When interstitial C near the interface of amorphous HfO2 on amorphous In3GaZn2O8 (0.9 Å into the amorphous In3GaZn2O8 from interface 2, bonded to 3 O at charge +4, bonded to 1 In + 2 O at charge +2, Fermi level at the VBM of amorphous In3GaZn2O8, against graphite) is calculated with r²SCAN (remark: one site in one model; not converged with the cell's size; not checked against measurements), the formation energy (charge +2) is -0.32 eV.
When the band of the symmetric C-H stretch of CH2 bonded to C and N (mixed with the symmetric C-H stretch of CH3 bonded to C; 2 modes per cell) at the reacting site after the step O-SiMe3* + SiH2(NEt2)2 → O-SiH2(NEt2)* + SiMe3(NEt2) (earlier: SiMe3(NMe2) binds at O-H and loses NMe2 as HNMe2) on α-cristobalite SiO$_2$(101) with a single-silanol density of 4.9 nm⁻² (lateral cell size 1.6 nm²) is calculated with r²SCAN+rVV10 (remark: such values missed their lab check in r2SCAN+rVV10; the product may have lower forms), the harmonic wavenumber of the band's lowest mode is 2994 cm-1 and the harmonic wavenumber of the band's highest mode is 3025 cm-1.
When the reaction Si2Cl6* → 2 SiCl3* on Co/Si-terminated CoSi(100) precovered with 2.6 Me-amd per nm² (1.56 nm² cell, Me-amd: N,N'-dimethylacetamidinate) is calculated with harmonic transition-state theory on rev-vdW-DF2 (remark: this method missed its lab check on clean surfaces' barriers; the barrier may be too high, as the path starts above the reactants' lowest state; the barrier may be too low, as DFT didn't follow the whole path; may be too fast, as any rise to the separated fragments isn't counted), the log10 of the forward rate constant in s⁻¹ (200 °C) is -0.2, the log10 of the forward rate constant in s⁻¹ (300 °C) is 2.3, the log10 of the forward rate constant in s⁻¹ (400 °C) is 4.0 and the log10 of the reaction probability per collision from the gas (300 °C, if the layer doesn't block it) is -4.7.
When an O atom (bonded to 3 Ga; 3.17 Å from the defect) at an O vacancy (charge +2; the missing O was bonded to 3 Ga; nearest metals Ga at 1.9 Å, Ga at 2.2 Å, Ga at 2.6 Å, In at 2.8 Å and Ga at 3.1 Å) in amorphous In-Ga oxide (In:Ga = 1:2) is calculated with LAK on r²SCAN geometries (remark: such values missed their lab check; a learned potential made the glass; includes a lasting rearrangement of the glass), the quadrupole coupling C_Q of ¹⁷O is 4.53 MHz.
We ran r²SCAN-D4//ωB97X-D3(BJ) on the gas-phase ion-pair formation e⁻ + As(NMe2)2 → As(NMe2)⁻ + NMe2⁺ (rearranged) + e⁻ (remark: not checked against measurements) and found that its thermochemical threshold energy at 0 K is 7.35 eV.
When a surface Hf atom (bonded to 7 O and F; 5.5 Å below the adsorbate-free surface's top heavy atom) beside intact adsorbed AlMe3 on F-terminated m-HfO$_2$($\bar{1}$11) (18.3 F nm⁻²) (surface concentration Γ = 0.76 nm⁻²) is calculated with r²SCAN ΔSCF on r²SCAN+rVV10 geometries (remark: its lab check passed, but had no case like this; the surface is metastable, as it has a lower form; partly dissociated, with a bond stretched by over 18%; its calibration, in a metal, may not carry over; at best metastable, as a reacted form is lower; a bond of the surface opens; less sure for a transition metal in a compound), the core-level Hf 4f7/2 binding energy (from the vacuum level of the adsorbate-free surface, calibrated to one measured line) is 23.84 eV.
We ran LAK on r²SCAN geometries on a Zn atom (bonded to 4 O; 3.62 Å from the defect) at interstitial H (charge -1; as a hydroxyl; nearest metals Ga at 2.3 Å, Zn at 2.4 Å, Ga at 2.6 Å, Ga at 2.7 Å and Zn at 2.8 Å) in amorphous ternary oxide containing gallium and zinc in a mole ratio of 1 to 2 (remark: such values missed their lab check; a learned potential made the glass; it may ionize in a larger cell; metals trap two of the electrons, and in HSE06 such forms are almost never as stable as charge +1) and found that its quadrupole coupling C_Q of ⁶⁷Zn is 16.3 MHz.
When (Ca, W)-codoped t-HfO$_2$ (P42/nmc) with dopants on 6.25% and 6.25% of cation sites, respectively (zero stress, one Hf$_{28}$Ca$_2$W$_2$O$_{64}$ special quasirandom structure (SQS)) is calculated with r²SCAN (remark: not checked against measurements; the tetragonal cell is distorted, and is tetragonal only on average), the shortest edge of the pseudocubic cell is 5.076 Å, the middle edge of the pseudocubic cell is 5.087 Å and the longest edge of the pseudocubic cell is 5.289 Å.
We ran r²SCAN-D4//ωB97X-D3(BJ) on the product complex of the gas-phase silylation Sc(Me-amd)3 + SiH4 → Sc(Me-amd)2(SiH3) + HMe-amd (singlet; HMe-amd: N,N'-dimethylacetamidine, Me-amd: N,N'-dimethylacetamidinate) (remark: not checked against measurements) and found that its enthalpy at 298 K relative to the separated reactants is 65.0 kJ/mol.
When a Ga atom (with a share of the trapped electrons; neighbours O at 1.89, 1.90 and 1.90 Å; nearest metal Zn at 2.42 Å; 1.62 Å from the defect) at an O vacancy (charge 0; the missing O was bonded to 1 Ga and 3 Zn; nearest metals Zn at 1.6 Å, Ga at 1.6 Å, Zn at 2.4 Å, Zn at 2.4 Å and Ga at 3.2 Å) in amorphous ternary oxide containing gallium and zinc in a mole ratio of 1 to 5 is calculated with r²SCAN (remark: such values missed their lab check; a learned potential made the glass), the quadrupole coupling C_Q of ⁷¹Ga is -22.7 MHz and the field-gradient asymmetry η is 0.64.
We ran r²SCAN+rVV10 on the band of the skeletal bend at CH bonded to two C (mixed with the skeletal bend at C bonded to two C and Si; the 4th highest in wavenumber of 4 such; one mode per cell) at the reacting site after the step O-H* + SiPh(OMe)3 → O-SiPh(OMe)2* + MeOH on hydroxylated α-Al$_2$O$_3$(0001) (15.3 bridging OH/nm²) (lateral cell size 1.4 nm²) (remark: such values missed their lab check in r2SCAN+rVV10; the product may have lower forms) and found that its harmonic wavenumber is 406 cm-1 and its harmonic wavenumber with D in place of H is 352 cm-1.
When an O vacancy near the HfO$_2$/SiO$_2$/Si$_{0.75}$Ge$_{0.25}$(001) interface (Si$_{0.75}$Ge$_{0.25}$ strained to Si) (interface 1 (upper Si$_{0.75}$Ge$_{0.25}$(001) against SiO$_2$) + 0.9 Å into a-SiO$_2$, site with 2 bonded Si) is calculated with HSE06 (remark: one site in one model), the net spin moment (charge state 0) is 0.00 μB and the shortest distance across the vacancy, Si-Si (charge state 0) is 2.48 Å.
When the reaction MoHCp(CO)3* → MoCp(CO)3* + H* on Mo(110) precovered with 11.4 O per nm² (simulation cell of 1.75 nm² in the surface plane) is calculated with harmonic transition-state theory on RPBE//rev-vdW-DF2 (remark: the layer has a lower arrangement that the search missed; may be too fast, as any rise to the separated fragments isn't counted), the log10 of the reaction probability per collision from the gas (300 °C, if the layer doesn't block it) is -9.9.
We ran HSE06 on the Si dangling bond backed by Si_2O, with added NH$_2$, in the interface region of HfO$_2$ on a Si(001) substrate (0.6 Å deep in Si, interface 2, bottom Si(001)/HfO$_2$ interface) (remark: one site in one model; shallow levels aren't counted; a lower structure may be missing; the passivant also bonds to other atoms; its depth differs with its charge) and found that its stable charge across the gap of Si is 0.00 e.
When a Zr atom (in C12H33N4Zr; bonded to 4 N, and to O of the surface) of reacted Zr(NEtMe)4 (turned into C12H33N4Zr (with H from the slab, on O)) on β-Si$_3$N$_4$(0001) slab terminated by 6.0 OH and 6.0 NH per square nanometer of surface (surface concentration Γ = 0.67 nm⁻²) is calculated with HSE06 ΔSCF on r²SCAN+rVV10 geometries (remark: its lab check passed, but had no case like this; the surface is metastable, as it has a lower form; its calibration, in a metal, may not carry over; other products may be lower; less sure for a transition metal in a compound), the core-level Zr 3d5/2 binding energy (from the vacuum level of the adsorbate-free surface, calibrated to one measured line) is 185.69 eV.
When Si at the Σ27 (115)[1-10] symmetric tilt grain boundary in fcc Cu (substituting for Cu 3.1 Å from the boundary plane, one solute atom per 1.00 nm²) is calculated with r²SCAN (remark: this method missed its lab check), the segregation energy from a substitutional site in bulk Cu (negative if bound) is -0.07 eV.
We ran HSE06 on r²SCAN geometries on an O atom (bonded to 1 In and 2 Ga; 3.43 Å from the defect) at interstitial H (charge -1; as a hydroxyl; nearest metals Ga at 2.5 Å, Ga at 2.6 Å, In at 2.8 Å, Ga at 2.8 Å and Ga at 3.6 Å) in In-Ga-Zn oxide (amorphous, 1:4:1 metal atomic ratio) (remark: such values missed their lab check; a learned potential made the glass; metals trap two of the electrons, and in HSE06 such forms are almost never as stable as charge +1) and found that its quadrupole coupling C_Q of ¹⁷O is 5.56 MHz.
When a wurtzite-structured Ga$_{0.67}$Sc$_{0.33}$N(0001) thin film with rhenium (0001) top and bottom electrodes shorted together (monodomain film with 8 cation planes, chemically ordered with the minority cation in zigzag chains, lattice mismatch taken up by straining the hcp Re) is calculated with r²SCAN+rVV10 (remark: not checked against measurements), the mean out-of-plane polar cation-anion offset in the bulk is 0.58 Å.
We ran LC-ωPBE-D3(BJ)/SMD//B3LYP-D4 on Sn–N bond breaking by HF(aq) aided by H$_3$O⁺(aq) at an oxidized tin nitride surface (cluster model: SnF$_3$-NHSn(OH)$_3$) (microsolvated by 3 additional H2O, c(preassociated etchant) = 1 mol/L, entering ligand first adds to the metal center) (remark: this method missed its lab check; the change with temperature is unreliable; the metal has fewer neighbors than in many solids, so may react far more easily than its film; the metal may hold too few waters; ωB97M-V's barriers on metals are below measured ones; forms with a further bridge, which can be much lower, were left out) and found that its log10 of the Eyring rate per bond in s⁻¹ (80 °C, 1 mol/L of preassociated etchant) is -1.5.
We ran r²SCAN on Sn substituting for Rh at the Σ5 (310)[001] symmetric tilt grain boundary in CsCl-type RhAl (substituting for Rh 2.1 Å from the boundary plane, one solute atom per 0.84 nm²) (remark: not checked against measurements) and found that its segregation energy from a substitutional site in bulk RhAl (negative if bound) is -1.54 eV.
We ran HSE06 on r²SCAN+rVV10 geometries on a bilayer of GaSe-type In2SSe (S-In-In-Se from the bottom) on GaSe-type In2SSe (Se-In-In-S from the bottom) in AbbA BccB stacking (sites lettered from the bottom, anions in capitals) (remark: not checked against measurements) and found that its computed band gap is 2.1 eV.
We ran LAK with a full core hole on r²SCAN geometries on an O atom (neighbours Ga at 1.81 Å (which has 4 O), Ga at 1.95 Å (5 O), Zn at 2.08 Å (5 O)) in In-Ga-Zn oxide (amorphous, 2:2:1 metal atomic ratio) (pristine, quenched model 6, 1 eV broadening, energies calibrated against the measured ZnO peak) (remark: such values missed their lab check; a learned potential made the glass) and found that its onset of the O K-edge absorption (where the cross-section reaches 0.25 Mb) is 532.25 eV, its centroid of the O K-edge absorption (over 528 to 548 eV) is 538.55 eV, its peak energy of the O K-edge absorption (1st of 3 peaks) is 534.5 eV, its peak energy of the O K-edge absorption (2nd of 3 peaks) is 537.4 eV and its peak energy of the O K-edge absorption (3rd of 3 peaks) is 542.4 eV.
When the reactant complex of the gas-phase ligand exchange Ti(N(CH3)2)2Cl2 + Al(CH3)3 → Ti(N(CH3)2)(CH3)Cl2 + Al(N(CH3)2)(CH3)2 (singlet) is calculated with ωB97X-D3(BJ), the Ti-N distance (bond that the reaction breaks) is 2.04 Å, the Ti-N Mayer bond order (bond that the reaction breaks) is 0.69, the Al-C distance (bond that the reaction breaks) is 2.06 Å, the Al-C Mayer bond order (bond that the reaction breaks) is 0.70, the Ti-C distance (bond that the reaction forms) is 2.46 Å and the Ti-C Mayer bond order (bond that the reaction forms) is 0.52.
When an ordered monolayer of the alcohol C4H10O (R-OH → RO* + H*, R = butyl, H* on a surface anion) on bare ZnO(10$\bar{1}$0) in the wurtzite structure (molecular coverage 4.47 nm⁻², 3 per periodic cell) is calculated with BEEF-vdW on rev-vdW-DF2 geometries (remark: this kind of calculation missed its lab check; such changes were mostly too negative; protons moved, so the layer isn't quite the equation's product), the change in work function on coating (the step in the vacuum level, with no band bending) is -1.16 eV.